compound; symmetry; system; method; remark; ΔEf [eV atom⁻¹]
Sn2TiO4; P42/mbc; -; MACE-MPA-0 (machine-learned potential); -; -2.19
Mn2As2O7; #12; ferromagnetic configuration; rSCAN; doubtful: it includes the strain energy of another functional's geometry; -1.69
Ba2NbIrO6; #225; -; BLYP; -; -2.57
ZnPb3S4; #166; -; PBEsol; -; -0.50
alpha′-CoFe; -; -; r2SCAN; -; -0.24
Hf4O4TeS3; I4mm; -; r²SCAN+D3(BJ); -; -2.73
Zr4C2SO; #166; -; SevenNet-l3i5 (machine-learned potential); -; -1.53
Ca2AgBiS4; #10; -; PET-MAD-S 1.6 (machine-learned potential); -; -1.36